Computed values

When GaIn2ScN4 (space group Cmmm, #65) is calculated with hybrid DFT (HSE06), the theoretical band gap Eg is 1.47 eV.